- rock-salt NpAs: the free ion's multiplets free f ion's effective moment at 300 K 2.9 μB